Computed values

Formula; Symmetry; Case; Method; Mean atomic volume [Å3/atom]
Li₂ScCu₂Al; Amm2; NSP calculation; DFT (PBE); 16.2